Computed values

With r2SCAN, we obtain for the (112) facet of ZnB12C2 (Imma) a surface energy σ of 2.45 J/m2.

With r2SCAN, against HSE06's band edges, we obtain for a Pb substitutional on Bi in CaBi2O4 (C2/c) an energy separation between the deepest defect level and the nearest band edge of 1.00 eV, an acceptor energy level EA measured from the top of the valence band of 1.00 eV and a classical capture barrier of 1.12 eV.